r2SCAN meta-GGA gives cubic ZnHgRb₂F₆ (space group Fm-3m, #225) a mean electron mass of 0.47 m_e.